Calculations on the (10-11) facet of LuFe4B (P6/mmm, No. 191) with r²SCAN yield a surface energy of 2.4 J/m².
With r²SCAN, we obtain for the (101) facet of Y3Zr2N4 (C2/m, No. 12) a surface energy of 1.4 J/m².
With r²SCAN, we obtain for the (101) surface of Fe2CuGe2 (Pmma) a surface energy of 1.5 J/m².
With r²SCAN, we obtain for the (211) facet of Nb4V2Si5 (Ibam, No. 72) a surface energy of 2.4 J/m².
Calculations on the (001) surface of PbCl2-type ThS2 (Pnma) with r2SCAN+rVV10 yield a surface energy of 0.9 J/m².
With r²SCAN, we obtain for the (010) facet of BaTi2O5 (Cmcm, No. 63) a surface energy of 0.4 J/m².
With r²SCAN, we obtain for the (210) facet of cubic LaAlO3 a surface energy of 1.7 J/m².
Calculations on the (130) facet of LaCu2Sb2 (Cmcm, No. 63) with r2SCAN+rVV10 yield a surface energy of 1.0 J/m².
With r2SCAN+U, we obtain for the (110) surface of Ni2Te3O8 (C2/c) a surface energy of 0.4 J/m².
Calculations on the (311) facet of Fe7InN2 (Fm-3m, No. 225) with r²SCAN yield a surface energy of 1.6 J/m².
With r2SCAN+rVV10, we obtain for the (10-11) facet of wurtsalt ZnZrN2 a surface energy of 1.6 J/m².
Calculations on the (110) facet of NaBi2FeO6 (P2_1, No. 4) with r2SCAN+U yield a surface energy of 0.7 J/m².